{"formula": "titanium nitride (TiN)", "sg": "#225", "case": "tensile loading in the [221] direction, uniaxial stress state", "xc": "r2SCAN", "bond distance r_Ti–N (bond with the largest elongation, ε_tensile = 0%) [Å]": 2.116, "bond distance r_Ti–N (bond with the largest elongation, ε_tensile = 1%) [Å]": 2.122, "bond distance r_Ti–N (bond with the largest elongation, ε_tensile = 2.5%) [Å]": 2.132, "bond distance r_Ti–N (bond with the largest elongation, ε_tensile = 5%) [Å]": 2.149, "bond distance r_Ti–N (bond with the largest elongation, ε_tensile = 7.5%) [Å]": 2.169, "bond distance r_Ti–N (bond with the largest elongation, ε_tensile = 10%) [Å]": 2.192}